Calculated properties

With DFT (r2SCAN), we obtain for TlBa2BiO6 (space group #225) a G-modulus of 56 GPa and a Young's modulus of 146 GPa.
Calculations on AgTeO3 (space group #11) with r²SCAN+rVV10 yield a G-modulus of 40 GPa and a Young's modulus of 105 GPa.